First-principles data

[DFT (LDA)] Cd₅S₄Se(100) slab (No. 82), 13.9 Å film: ionization potential = 5.8 eV
[DFT-r2SCAN] Ti2Se3 (R-3c), (10-11) surface, 10.3 Å film: ionization potential = 5.1 eV